Ru at the Fe position (Ru(Fe)) (site 1 of 2) in Fe₃Co₇ [P6̄m2] (11.1% Ru doping) was studied in r²SCAN, where its density of states within about 0.4 eV of the Fermi level equals 0.889 states/eV per atom, its spin polarisation near the Fermi level equals -65.43 %, its net spin moment of the cell equals 60.17 μB and its largest spin moment on one atom equals 2.848 μB. Within HSE, Ti₃C₂O [C2/m] is found to have a density of states within about 0.4 eV of the Fermi level of 0.263 states/eV per atom. Ti at the Zr position (Ti(Zr)) in Zr₂Al₃ [Fdd2] (1/12 substitution) was studied in r²SCAN, where its density of states within about 0.4 eV of the Fermi level equals 0.533 states/eV per atom. In at the Ga position (In(Ga)) (site 1 of 4) in ordered GaP₀.₂₅Sb₀.₇₅ [R3m] (1/16 substitution) was studied in SG4, where its density of states within about 0.4 eV of the Fermi level equals 0.066 states/eV per atom. Ru at the Fe position (Ru(Fe)) (next to 1 Co, 10 Fe and 3 Pd) in Fe₆CoPd [R3̄m] (1/24 substitution) was studied in GGA-PBEsol, where its density of states within about 0.4 eV of the Fermi level equals 0.910 states/eV per atom, its spin polarisation near the Fermi level equals -22.44 %, its net spin moment of the cell equals 68.38 μB and its largest spin moment on one atom equals 2.769 μB. Ag at the In position (Ag(In)) in fluorite-type AuIn₂ (1/16 substitution) was studied in DFT-LDA, where its density of states within about 0.4 eV of the Fermi level equals 0.352 states/eV per atom. Neutral antisite Al on the Hf sublattice (Al(Hf)) in Hf₂Cr₃Al [R3̄m] (24-site supercell) was studied in GGA-PBEsol, where its density of states within about 0.4 eV of the Fermi level equals 1.039 states/eV per atom. Within rSCAN, Cd₃Y₃PtCu₂ [P6̄2m] is found to have a density of states within about 0.4 eV of the Fermi level of 0.764 states/eV per atom. Neutral antisite vanadium on the Zr sublattice in ordered Hf₀.₅Zr₀.₅V₂ [F4̄3m] (24-site supercell) was studied in r²SCAN, where its density of states within about 0.4 eV of the Fermi level equals 1.892 states/eV per atom. Within HSE, Bi substituting for Hf in Hf2Zr5NbN8 [P2/m] (1 in 4) is found to have a density of states within about 0.4 eV of the Fermi level of 0.244 states/eV per atom. Cd at the Ti position (Cd(Ti)) in anti-rutile Ti₂N (1/16 substitution) was studied in v2-sregTM, where its density of states within about 0.4 eV of the Fermi level equals 0.558 states/eV per atom. P at the As position (P(As)) (next to 6 Os and 3 Zr) in ZrOsAs [P31m] (1/9 substitution) was studied in HSE03 (remark: doubtful: the cell's symmetry or starting geometry may have kept it from a lower structure), where its density of states within about 0.4 eV of the Fermi level equals 0.416 states/eV per atom.